DFT results

rhombohedral double perovskite Ba₂LaIrO₆ was studied in DFT (r2SCAN), where its average net Bader charge per Ba atom equals 1.58 e, its average net Bader charge per La atom equals 2.05 e, its average net Bader charge per Ir atom equals 2.06 e and its average net Bader charge per O atom equals -1.21 e.
Within r2SCAN+rVV10 shifted to the HSE06 gap, BaCaSe2 [R3m] is found to have an index of refraction at 589 nm for light polarized perpendicular to the c-axis of 2.33 and a refractive index nc at 589 nm of 2.44.
CaAuZn [Pnma] was studied in DFT (r2SCAN), where its Vzz at the Ca nucleus equals 0.79 ×10²¹ V/m², its quadrupole asymmetry parameter for calcium equals 0.15, its magnitude of the Ca quadrupole coupling constant equals 0.782 MHz, its highest ν_NQR(Ca) equals 0.167 MHz, its Vzz at the Zn nucleus equals 2.76 ×10²¹ V/m² and its quadrupole asymmetry parameter for zinc equals 0.45.
Within DFT (r2SCAN), Cr₄GaSnN₂ [P6̄m2] is found to have a largest magnetic moment from the spin density integrated over an atomic sphere of 2.65 μB and an energy difference E_non-AM − EAM between the most stable non-altermagnetic and altermagnetic orders of -18 meV per magnetic atom.
Within DFT (r2SCAN), Ag₆AuSn [P6̄m2] is found to have a G-modulus of 28.4 GPa, an elastic modulus (E) of 78.0 GPa, a Poisson's ratio ν of 0.37, a ρ_calc of 11.1 g/cm3, a bulk modulus of 101 GPa and a universal anisotropy index A^U of 0.21.
Ba4TiSb4 [P42/nmc] was studied in r2SCAN+rVV10, where its computed bandgap equals 0.83 eV.
The 119Sn Mössbauer effect in BaRh₂SnGe [I4mm] was studied in DFT (r2SCAN), where its Sn IS vs. CaSnO₃ or SnO₂ equals 1.93 mm/s, its electric quadrupole splitting at the tin nucleus equals -0.15 mm/s, its Vzz at the Sn nucleus equals 1.81 ×10²¹ V/m² and its quadrupole asymmetry parameter for tin equals 0.00.
Within DFT (r2SCAN), SnV₃S₆ [P6₃22] is found to have a net spin moment of 0.00 Bohr magnetons per atom.
Within r2SCAN+rVV10, C₁₃H₁₁Cl₂N₂Sb [P2₁/m] is found to have an E_form of -0.12 eV/atom.
Within DFT (r2SCAN), Ba₂LaF₈ [I4/mmm] is found to have a Ba 5p orbital occupancy per atom of 5.9, a centre of gravity of the occupied Ba 5p states with respect to the Fermi energy of -8.63 eV, a La 5d orbital occupancy per atom of 0.9, a centre of gravity of the occupied La 5d states with respect to the Fermi energy of -2.82 eV, a La 4f orbital occupancy per atom of 0.2 and a centre of gravity of the occupied La 4f states with respect to the Fermi energy of -1.95 eV.
C₁₄H₁₅O₂₂S₄Sc₃ [P1̄] was studied in r2SCAN+rVV10, where its elastic modulus c44 equals 33.6 GPa, its elastic modulus c55 equals 13.1 GPa, its elastic modulus c66 equals 16.5 GPa, its elastic modulus c14 equals -4.7 GPa, its elastic modulus c15 equals 6.6 GPa and its elastic modulus c16 equals -4.0 GPa.
Hf₂ZrPd₂ [P4/mbm] was studied in DFT (r2SCAN), where its magnitude of the Zr quadrupole coupling constant equals 29.5 MHz, its highest ν_NQR(Zr) equals 8.84 MHz, its Vzz at the Pd nucleus equals 13.1 ×10²¹ V/m², its quadrupole asymmetry parameter for palladium equals 0.10, its magnitude of the Pd quadrupole coupling constant equals 209 MHz and its highest ν_NQR(Pd) equals 62.6 MHz.